Within r2SCAN molecular dynamics, one impact of a neutral 15 eV He atom on bare W(100) slab (θ = 0° from the surface normal, impact parameter b = 1.08 Å (W, top layer) and 1.44 Å (W, depth 1.5 Å), T_slab = 0 K, depth = 0 at the topmost host atom, negative above) (remark: one trajectory, not a mean) is found to have an instantaneous projectile kinetic energy (t = 16.4 fs) of 9.42 eV, an instantaneous projectile kinetic energy (t = 19.9 fs) of 5.58 eV, an instantaneous projectile kinetic energy (t = 28.6 fs) of 1.78 eV, an instantaneous projectile kinetic energy (t = 32.7 fs) of 8.73 eV, an instantaneous projectile kinetic energy (t = 41.2 fs) of 12.21 eV and an instantaneous projectile kinetic energy (t = 46.5 fs) of 12.30 eV. One impact of a neutral 50 eV Ar atom on bare Si(100)-p(2×2) surface with asymmetric dimers (incident along the normal, aimed at a point 0.1 Å from the middle of the widest gap between the top atoms, on a line that passes 2.00 Å from Si 1.4 Å below the top and 0.10 Å from Si 2.7 Å below the top, slab at 0 K, depths below the host's highest atom, negative above it) was studied in r2SCAN molecular dynamics (remark: one trajectory, not a mean), where its instantaneous projectile kinetic energy (t = 26.6 fs) equals 13.54 eV, its instantaneous projectile kinetic energy (t = 29.8 fs) equals 3.51 eV, its instantaneous projectile kinetic energy (t = 177.4 fs) equals 0.19 eV, its instantaneous projectile kinetic energy (t = 345.4 fs) equals 0.06 eV, its instantaneous projectile kinetic energy (t = 495.4 fs) equals 0.88 eV and its instantaneous projectile kinetic energy (t = 609.4 fs) equals 1.24 eV. Within r2SCAN molecular dynamics, one impact of a neutral 4 eV Xe atom on bare Pt(111) (incident at 45° from the normal, on a line that passes 0.70 Å from Pt at the top and 1.57 Å from Pt at the top, slab at 0 K, depths below the host's highest atom, negative above it) (remark: one trajectory, not a mean) is found to have an instantaneous projectile kinetic energy (t = 1.3 fs) of 4.05 eV, an instantaneous projectile kinetic energy (t = 27.2 fs) of 4.09 eV, an instantaneous projectile kinetic energy (t = 53.7 fs) of 4.11 eV, an instantaneous projectile kinetic energy (t = 80.2 fs) of 4.00 eV, an instantaneous projectile kinetic energy (t = 107.5 fs) of 3.53 eV and an instantaneous projectile kinetic energy (t = 137.1 fs) of 2.58 eV. Within r2SCAN molecular dynamics, one impact of a neutral 25 eV Ar atom on uncovered (-111) face of HfO2 in the monoclinic phase (incidence ⊥ surface, O 0.83 Å off the incident axis at depth 1.0 Å, Hf 1.46 Å off it at depth 1.5 Å, slab T = 0 K, depth from the top host atom (+ below, − above)) (remark: one trajectory, not a mean) is found to have an instantaneous projectile kinetic energy (t = 1.2 fs) of 25.03 eV, an instantaneous projectile kinetic energy (t = 7.1 fs) of 24.99 eV, an instantaneous projectile kinetic energy (t = 13 fs) of 24.54 eV, an instantaneous projectile kinetic energy (t = 19.1 fs) of 21.83 eV, an instantaneous projectile kinetic energy (t = 25.9 fs) of 13.45 eV and an instantaneous projectile kinetic energy (t = 36.3 fs) of 2.44 eV.